Simulation summary

r2SCAN+rVV10 run on amorphous Ta2O5 surface with an OH density of 4.7 nm⁻², reaction MoCl5 → MoCl4* + Cl* at a full inhibitor layer of acetylacetone (enol) (bound by Hacac + OH* → C5H7O2* + H2O; 3.1 per nm²), 1.27 nm² supercell (remark: not checked against measurements; from a constrained structure, not a true saddle; one patch of a glass that a learned potential made; other bonds change too; the slab has a lower form) finished: ΔE‡ relative to the separated reactants = -0.53 eV, reaction barrier from the adsorbed state = 0.56 eV
transition-state theory on RPBE run on single Cu adatom on the Co(0001) surface alloy with 25 at.% Al in the outermost layer (remark: not checked against measurements; the added element's arrangement is assumed) finished: hopping rate per path in the easiest direction at 25 °C = 1.4e+07 s⁻¹, hopping rate per path in the easiest direction at 100 °C = 1.4e+08 s⁻¹, hopping rate per path in the easiest direction at 250 °C = 2.1e+09 s⁻¹, hopping rate per path in the easiest direction at 400 °C = 9.2e+09 s⁻¹
DFT-HSE06 run on Ge_Sn substitutional impurity in free-standing monolayer SnS with a puckered honeycomb lattice (remark: one charge is never the lowest in HSE06 (negative U); an unsure charge correction; such values missed their lab check) finished: transition level ε(+/2+) measured from the VBM = 0.28 eV, transition level ε(+/2+) measured down from the CBM = 1.95 eV, (+2/+1) charge transition level relative to the vacuum level = -4.93 eV
ωB97X-D3(BJ) run on TS for the homogeneous vapor-phase exchange of ligands that converts Rh(CH2CHCH2)(CO)2 and BH3 into RhH(CO)2 and BH2CH2CHCH2, step 1 of the 2-step path with 2S+1 = 1 finished: distance between the B and C atoms that become bonded in the reaction = 2.96 Å, B–C Mayer BO (bond made in the reaction) = 0.04
ωB97M-V//ωB97X-D3(BJ) run on gas-phase dissociation Ta(NEt)Cl3⁺ → TaCl3⁺ + NEt (remark: not checked against measurements) finished: E_diss at 0 K = 4.44 eV
r2SCAN+rVV10 run on HI-adsorbed hydroxylated α-Al2O3 (0001) surface, 15.3 bridging OH groups/nm², coverage 0.73 per nm², reacted: split into I (unbound) and H (on O), 1 I-H bond opened (remark: not checked against measurements; other products may be lower) finished: adsorption energy with surface reaction, referenced to the gas-phase molecule (exothermic negative) = -1.24 eV
r2SCAN+rVV10 run on bare (110) face of tungsten, reaction Hf(NMe2)4 → C8H23HfN4* + H* (by C-H scission; Hf(NMe2)4 = tetrakis(dimethylamido)hafnium) at a full inhibitor layer of butanal (bound by butanal → C4H7O* + ½ H2; 4.0 per nm²), 1.48 nm² supercell (remark: not checked against measurements; a product has no bond to the surface, and might desorb) finished: final-state energy with products adsorbed, relative to reactants at infinite separation = -0.09 eV
binary-encounter-Bethe (BEB) theory on Hartree-Fock orbitals with an ωB97M-V threshold run on gaseous Hf(CF3)Cl3, name: trichloro(trifluoromethyl)hafnium (remark: not checked against measurements; Hartree-Fock's electronic state may differ from DFT's) finished: total electron-impact ionization cross section at 100 eV = 15.6 Å², total electron-impact ionization cross section at 200 eV = 13.1 Å², total electron-impact ionization cross section at 500 eV = 8.04 Å², total electron-impact ionization cross section at 1000 eV = 4.97 Å²
r2SCAN+rVV10 run on h-boron nitride, La substituting for B finished: minimum La–N interatomic distance in charge state +1 = 2.23 Å, lanthanum displacement from the lattice site in the +1 charge state = 1.24 Å, minimum La–N interatomic distance in charge state 0 = 2.21 Å, lanthanum displacement from the lattice site in the 0 charge state = 1.07 Å, minimum La–N interatomic distance in charge state -1 = 2.25 Å, lanthanum displacement from the lattice site in the -1 charge state = 1.18 Å
ωB97X-D3(BJ) run on gaseous NI2⁺, triplet, cation of: nitrogen diiodide (remark: a ground state's spin is unsure) finished: r(N-I) (center to ligand) = 1.904 Å, I–N–I angle = 145 degrees
ωB97M-V/C-PCM//B3LYP-D4 run on aqueous SiH(GeH3)F-GeH3 + F⁻ reaction (Si–Ge cleavage, SiGe cluster model), associative pathway, 3 additional explicit waters, etchant concentration 1 mol/L (remark: this method missed its lab check) finished: relative Gibbs energy of the pre-reactive complex (25 °C, separated reactants as zero) = 32.4 kJ/mol, ΔG(INT1, adduct) at 25 °C relative to separated reactants = -3.6 kJ/mol, ΔG‡(TS2) with respect to the separated reactants for Si–Ge bond scission at 25 °C = 26.0 kJ/mol, G(INT2) − G(separated reactants) at 25 °C (bond broken, new group on the center) = 19.8 kJ/mol, relative free energy ΔG of the bond-cleaved intermediate Int3 bearing a new group on the centre at 25 °C (separated reactants taken as zero) = 21.8 kJ/mol, G(TS4) − G(separated reactants) for H transfer at 25 °C = 20.1 kJ/mol
rev-vdW-DF2 run on reaction Al(C2H5)2(dmap)* → Al(C2H5)2* + dmap* on Al/Ni-terminated NiAl(110), dmap: 1-dimethylamino-2-propoxide finished: breaking Al-O bond distance at the TS = 3.08 Å, modulus of the imaginary harmonic frequency of the transition structure on a rigid slab = 55 cm-1, Bader charge on the adsorbate in the transition state (net) = -0.43 e, ZPE correction to the forward barrier = -0.01 eV